| formula | symmetry | case | theory | remark | result |
|---|---|---|---|---|---|
| a-InGaZnO (In:Ga:Zn = 1:2:1) | - | O atom (bonded to 1 In and 2 Zn at 1.87 to 2.06 Å), quenched, defect-free, sample ID 4 | LAK on r2SCAN geometries | such values missed their lab check; a learned potential made the glass | oxygen-17 quadrupolar coupling C_Q 4.07 MHz |
| pair of neutral N and La atoms in vacuum | - | lowest electronic state found, relative to the separated-atom limit | scalar-relativistic CCSD(T) | not checked against measurements | V(r = 0.5 Å) 779.7 eV; V(r = 0.6 Å) 443.6 eV; V(r = 0.7 Å) 269.3 eV; V(r = 0.8 Å) 168.0 eV; V(r = 0.9 Å) 102.5 eV; V(r = 1 Å) 59.62 eV |
| amorphous InGaZnO4 of low density (5.53 g/cm³) | - | O atom (bonded to 2 In and 2 Zn; 2.93 Å from the defect) at an O vacancy holding one H (charge +1; as H on metal; the missing O was bonded to 2 In and 1 Ga; nearest metals In at 2.1 Å, In at 2.2 Å, Ga at 2.9 Å, Zn at 3.8 Å and Zn at 4.1 Å) | HSE06 on r2SCAN geometries | such values missed their lab check; a learned potential made the glass | oxygen-17 quadrupolar coupling C_Q -3.31 MHz |
| pristine Mo(110) | - | reaction MoOCl4 → MoCl4* + O* at a full inhibitor layer of acetylacetone (enol) (bound by Hacac → C5H7O2* + ½ H2; 3.3 per nm²), 1.54 nm² supercell, gas pressure 10 Pa | transition-state theory on r2SCAN+rVV10 | not checked against measurements; each molecule is taken to wait as the bound ion; from a constrained structure, not a true saddle; the adsorbed precursor is ionized, so this holds only at about one per cell; the inhibitors move aside, over an unknown barrier; with estimated vibrations | log₁₀ of the Arrhenius prefactor for the surface reaction starting from the adsorbed state, in s⁻¹, at 400 °C 12.2; decadic logarithm of the rate coefficient in s⁻¹ for reaction out of the adsorbed state at 400 °C 7.0 |
| substrate-free HfO2 film 5 cation layers thick, cut parallel to the (-111) plane of the monoclinic P21/c crystal | - | after adsorption of 1 NH3 per 44 Å² on each of the two surfaces | LDA on r2SCAN+rVV10 geometries | not checked against measurements | E_surf (mean of both faces, relative to the crystal and free NH3 at 0 K) 0.8 J m⁻²; excess energy over the bulk monoclinic (P21/c) polymorph and free NH3 molecules at 0 K 225.8 meV per cation; reaction energy per NH3 taken up by the bare film (negative if exothermic) -1.539 eV |
| AlI3 adsorbed on hydroxylated α-Al2O3(0001), with 15.3 bridging OH per nm² | - | coverage 0.73 per nm², intact | rev-vdW-DF2//r2SCAN+rVV10 | not checked against measurements; counts from the monomer, though the vapour can be largely dimers | adsorption energy (negative if bound) -2.75 eV |
| HCOOH adsorbed on amorphous SiO2 with 4.1 Si-CH3 per nm² | - | coverage 0.69 per nm², intact | r2SCAN+rVV10 | one small patch, and a learned potential made the glass; at best metastable, as a reacted form is lower in r2SCAN+rVV10 | deformation energy of the surface 0.03 eV; E(adsorbate in adsorbed geometry) − E(relaxed free adsorbate) 0.02 eV; interaction energy of the strained adsorbate and surface in the distortion/interaction analysis -0.60 eV; nonlocal dispersion component of E_ads -0.27 eV; zero-point vibrational energy difference upon adsorption 0.04 eV; highest harmonic wavenumber of the adsorbate 3554 1/cm |
| gas-phase dissociation GaMe(OH)2 → GaMe(OH) + OH | - | - | ωB97M-V//ωB97X-D3(BJ) | not checked against measurements | BDE at 0 K 4.45 eV |
| elementary step NH2N* + * → NHN* + H* on Rh(211) | - | - | harmonic transition-state theory on RPBE//rev-vdW-DF2 | - | log₁₀ of the forward rate constant kf (s⁻¹) at 200 °C 7.2; log₁₀ of the forward rate constant kf (s⁻¹) at 300 °C 8.1; log₁₀ of the forward rate constant kf (s⁻¹) at 400 °C 8.7; log10(k_rev/s⁻¹) at 300 °C, per site at unit coverages 6.3 |
| the reaction Ir(acac)3(g) + 3/2 SiH4(g) → Ir(s) + 3/2 SiH3OC(CH3)(CHC(CH3)(O))(g) + 3/2 Hacac(g) | - | Hacac: acetylacetone (enol), acac: acetylacetonate | ωB97M-V with measured sublimation enthalpies | this method missed its lab check | ΔH_298K for the reaction -1.50 eV |
| C49 HfSi2(001) with a flat, clean surface | - | 1×1 surface unit cell | r2SCAN + Boltzmann transport | this method missed its lab check on pure metals | 1 − p, with p the Fuchs specularity parameter (0 for specular reflection) 0.298; excess resistivity × film thickness per surface, thick-film limit, mean over current directions 19.86 μΩ cm nm; resistivity increase due to surface scattering times film thickness, per surface, for thick films carrying current along [100] 22.38 μΩ cm nm; resistivity increase due to surface scattering times film thickness, per surface, for thick films carrying current along [010] 17.34 μΩ cm nm; pre-relaxation diffuseness 1 - p of electron scattering (0 if perfectly specular) 0.285; thickness-normalised excess resistivity Δρ·d for one surface of a thick film, 100% diffuse scattering 66.67 μΩ cm nm |
| Zr4Al3 | P6/mmm | crystal structure from r2SCAN | r2SCAN + Boltzmann transport with a constant mean free path | not checked against measurements | three-axis average of the transverse orbital MR at a field-mean free path product of 100 T nm 1.9 %; three-axis average of the transverse orbital MR at a field-mean free path product of 1000 T nm 61 %; relative resistivity change from orbital motion in a longitudinal magnetic field, averaged over three axes at Bℓ = 100 T nm 0.60 %; relative resistivity change from orbital motion in a longitudinal magnetic field, averaged over three axes at Bℓ = 1000 T nm 13 % |
| the gas-phase reaction RuOF → RuF + O | - | - | a collision-limit estimate on CCSD(T)//PBE0-D3(BJ) with Lindemann falloff | not checked against measurements; the program warned about an electronic state; a ground state's spin is unsure; spin-orbit coupling is treated only roughly | decadic logarithm of the maximum rate coefficient in s⁻¹ at 300 °C in 100 Pa of N2 -38.7 |
| bare Ag(111) | - | ordered monolayer of the carboxylic acid C9H18O2 (R-COOH → RCOO* + ½ H2, R = octyl) | rev-vdW-DF2 | this kind of calculation missed its lab check | optimal packing density among 3.97, 4.63 and 5.56 (lowest energy per molecule) 5.56 molecules/nm² |
| monoclinic ZrO2 | - | pair made of the oxygen self-interstitial and titanium on the zirconium site, charge 0, C1 symmetry, local vibrational mode: the only one, mainly a stretch of O-O | HSE06 at r2SCAN's lattice | its lab check passed, but had no case like this; the structure may be metastable in r2SCAN | harmonic vibrational wavenumber 985 1/cm |
| gas-phase reaction CFBrI2⁻ → CBrI2 + F⁻ | - | - | ωB97M-V//ωB97X-D3(BJ) | not checked against measurements | dissociation energy at 0 K 2.78 eV |